Computed values

At the HSE06 (partly with r2SCAN force constants) + T-matrix and Boltzmann transport level, the point defect Na(Si) in 4H-silicon carbide (4H polytype, quasi-cubic Si site, charge q = 0, spin moment 3 μB, defect density 1 × 10²⁰ cm⁻³, T = 300 K, within the RTA) (remark: the same calculation in r2SCAN missed its lab check; leaves out scattering by the defect's spin or reorientation; the change in the bonds probably reaches beyond the atoms calculated; from a small supercell, whose images affect the defect strongly) shows a ν at 50% cumulative κL of 2.6 THz and a phonon mean free path at 50% cumulative thermal conductivity of 1600 nm.